| crystal | space group | method | free-carrier plasma frequency [eV] | RMS Fermi velocity [×10⁵ m/s] | bulk resistivity × electron mean free path [×10⁻¹⁶ Ω m²] | smallest intraband plasma frequency [eV] | ωp,max [eV] | figure of merit ρλ along the optimal transport axis [×10⁻¹⁶ Ω m²] |
|---|---|---|---|---|---|---|---|---|
| CuCdF6 (copper cadmium fluoride) | R-3 | r²SCAN | 0.92 | 1.42 | 91.0 | 0.87 | 1.01 | 76.5 |
| intermetallic Y2Sc3 | R-3m | r²SCAN | 2.67 | 2.73 | 20.2 | 2.60 | 2.70 | 19.3 |
| intermetallic Mg4Pd3Ga | P4/mmm | r²SCAN | 6.58 | 9.45 | 11.4 | 6.29 | 6.72 | 10.6 |
| intermetallic CaAgZn11 | C2/m | r²SCAN | 6.11 | 8.02 | 11.5 | 5.49 | 6.90 | 10.0 |
| BaCa2Ge4 | Immm | r²SCAN | 3.57 | 5.84 | 23.8 | 2.39 | 5.07 | 12.7 |
| intermetallic CuAu14Zn | Amm2 | r²SCAN | 7.07 | 11.0 | 11.5 | 6.27 | 7.68 | 9.82 |
| La3SnSb | Cmmm | r2SCAN+rVV10 | 1.24 | 2.48 | 87.0 | 1.00 | 1.51 | 60.9 |
| IrO2F | Cc | r²SCAN | 0.72 | 1.58 | 168 | 0.40 | 1.11 | 76.8 |